Computed values

r2SCAN+U predicts that SrCrAs2O8 (space group C2/m) has a hole mass (at 15° from the normal to the bc plane) of 3.4 m_e, a hole mass (along b) of 6.2 m_e and a hole mass (at 15° from c) of 9.2 m_e.